Within r2SCAN + one-dimensional multiphonon theory with HSE06 coupling, Cl on C's site next to interstitial H in 4H-SiC (space group P63mc) (on the hexagonal site of C, net spin 1 μB at charge +1 and 0 μB at charge 0, in a metastable form at charge +1) (remark: depends on the cell's size; near or past the s-wave limit, so it only shows fast capture; depends on where the coupling is taken; such values missed their lab check badly, and real capture can be far faster) is found to have a σ<sub>n</sub> (direct multiphonon, 300 K, q = +1) of 3e-13 cm².